{"formula": "Si dangling bond (backed by three O) with added H near the interface of SiO2 on Si0.75Ge0.25(001) strained to Si", "case": "in the amorphous SiO2, 3.6 Å away from interface 2", "xc": "HISS", "remark": "one site in one model; a lower structure may be missing; the same calculation in HSE06 missed its lab check", "E_pass (vs. H2 molecules, EF at Si0.75Ge0.25 midgap, exothermic if negative) [eV]": -2.04}
{"formula": "an O dangling bond (backed by three Hf) with added H near the interface of amorphous HfO2 on monolayer WS2", "case": "1.5 Å into the amorphous HfO2 from interface 2", "xc": "r2SCAN+rVV10", "remark": "one site in one model; a lower structure may be missing; not checked against measurements", "ΔE of passivation with a H2 molecular reference at EF = E_midgap(1L WS2), negative = exothermic [eV]": -1.38}